At the HSE level, Fe2GaGe [Fm-3m] shows a calculated band gap of 0.00 eV. According to HSE03, Mo2CSi [Imm2] has a calculated band gap of 0.00 eV.